CeIrZn2 (No. 63) by r2SCAN => density 10.36 g/cm³, energy above competing phases 0 meV/atom, cohesive energy 4.09 eV/atom, states at Fermi level 0.57 per eV per atom